Calculations on interstitial H in amorphous In-Ga-Zn oxide (In:Ga:Zn = 1:1:4) (156-atom sample no. 3) with HSE06 (remark: a learned potential made the glass; the activation energy is too high, to judge by measurements) yield a long-range migration barrier from the lowest-energy site, charge state +1 of 1.22 eV. Calculations on the yttrium–tin neutral-atom pair in isolation (lowest electronic state found) with scalar-relativistic r2SCAN yield a highest occupied molecular orbital energy at a separation of 0.3 Å of -4.55 eV, a highest occupied molecular orbital energy at a separation of 0.35 Å of -4.57 eV, a highest occupied molecular orbital energy at a separation of 0.4 Å of -3.69 eV, a highest occupied molecular orbital energy at a separation of 0.45 Å of -4.04 eV, a highest occupied molecular orbital energy at a separation of 0.5 Å of -3.99 eV and a highest occupied molecular orbital energy at a separation of 0.6 Å of -3.76 eV. Calculations on polar orthorhombic (Pca21) HfO2 ((001) film at +3% biaxial strain, single domain, axis 1 the long one and 3 along the polarization as counted from fluorite) with LDA (remark: not checked against measurements) yield a d33,f (clamped film, out-of-plane) of -6.77 pm/V. Calculations on hydrolytic cleavage of the silicon–oxygen bond of the SiO₂ model compound Si(OSiH₃)₂(OH)-OSiH₃ by H2O in an aqueous medium (3 further explicit waters, in pure water, associative path) with ωB97M-V/C-PCM//B3LYP-D4 (remark: this method missed its lab check) yield a complexation free energy at 25 °C (reactant complex minus separated reactants) of 21.3 kJ/mol, an activation free energy from the separated reactants to the first transition state (Si–O bond formation) at 25 °C of 56.2 kJ/mol, a relative free energy ΔG of the adduct IM1 at 25 °C (separated reactants taken as zero) of 54.8 kJ/mol, a ΔG(separated reactants → adduct Int2) at 25 °C of 89.0 kJ/mol, a Gibbs free energy of the third intermediate (adduct) relative to the separated reactants at 25 °C of 70.7 kJ/mol and a G_rel of the 4th TS (Si–O bond-breaking step, 25 °C, separated reactants as reference) of 75.6 kJ/mol. Calculations on the splitting of a free ReCl₃ molecule into neutral ReCl₂ and Cl fragments with ωB97M-V//ωB97X-D3(BJ) (remark: not checked against measurements) yield a bond dissociation energy (BDE) at 0 K of 3.33 eV. Calculations on a silicon antisite on the carbon site in 4H-silicon carbide (4H polytype, charge 0, C3v symmetry) with RPBE at r2SCAN's lattice yield an average distance between the defect Si atom and 4 neighboring Si atoms of 2.151 angstrom. With scalar-relativistic r2SCAN, we obtain for the arsenic–lead neutral-atom pair in isolation (lowest electronic state found, spin-unrestricted) a ⟨S**2⟩ at r = 0.8 Å of 0.76, a ⟨S**2⟩ at r = 0.9 Å of 0.75, a ⟨S**2⟩ at r = 1 Å of 0.75, a ⟨S**2⟩ at r = 1.1 Å of 0.75, a ⟨S**2⟩ at r = 1.2 Å of 0.75 and a ⟨S**2⟩ at r = 1.3 Å of 0.75. With r2SCAN ΔSCF on r2SCAN+rVV10 geometries, we obtain for a Co atom (in C10H9Co2O4; bonded to 4 C and Co, and to 2 Al and Ru of the surface) of reacted dicobalt hexacarbonyl tert-butylacetylene (split into C10H9Co2O4 (on Al and Ru), 2 × CO (on Ru) and H (on Ru)) on pristine RuAl (110) facet (coverage 1.00 per nm²) (remark: not checked against measurements; other products may be lower; less sure for a transition metal in a compound) a core-level Co 2p3/2 binding-energy shift (relative to Co bonded to 5 C and Co in gaseous CCTBA, after adding the adsorbate-free surface's work function) of -2.70 eV, an initial-state part of the Co 2p3/2 shift (relative to Co bonded to 5 C and Co in gaseous CCTBA, after adding the adsorbate-free surface's work function) of -0.52 eV and a final-state (screening) part of the Co 2p3/2 shift (relative to Co bonded to 5 C and Co in gaseous CCTBA, after adding the adsorbate-free surface's work function) of -2.18 eV. Calculations on the reaction CHNH2* → CNH2* + H* on Ru/Si-terminated CsCl-type RuSi(110) with RPBE//rev-vdW-DF2 yield a forward activation barrier from the adsorbed reactant of 0.81 eV. With HSE06, we obtain for O on S's site next to interstitial H in 2H-MoS2 (space group P63/mmc) (2H polytype, at the measured lattice, charge +1, C3v symmetry, local vibrational mode: the 3rd highest of 3) a harmonic vibrational frequency of 525 1/cm. With r2SCAN, we obtain for tetragonal (P42/nmc) HfO₂:La with La at a cation-site fraction of 6.25% and compensating V_O at an O-site fraction of 1.56% (stress-free, one quasi-random Hf30La2O63 cell) (remark: the same calculation in r2SCAN+rVV10 missed its lab check; the tetragonal cell is distorted, and is tetragonal only on average) an average low-frequency dielectric constant at constant strain of 33.8, a lowest eigenvalue of the clamped static dielectric tensor of 25.2, an intermediate principal static dielectric constant at constant strain of 30.8 and a largest principal static dielectric constant at fixed strain of 45.3. With harmonic transition-state theory on rev-vdW-DF2, we obtain for the reaction RhCp(CO)2* + O* → Rh(CO)2* + cyclo[CH(O)CHCHCHCH]* on Rh(111) precovered with 10.2 O per nm² (1.57 nm² cell) (remark: this method missed its lab check on clean surfaces' barriers; the barrier may be far too high, as the path may not begin at the reactant's lowest pose; the layer rearranges into a higher form than its reference, and a lower one may exist; the barrier may be too low, as DFT didn't follow the whole path; only an estimate, as no saddle converged; may be too fast, as any rise to the separated fragments isn't counted) a log10(kf/s⁻¹) at 200 °C, per site at unit coverages of -19.1, a log10(kf/s⁻¹) at 300 °C, per site at unit coverages of -13.3 and a log10(kf/s⁻¹) at 400 °C, per site at unit coverages of -9.2.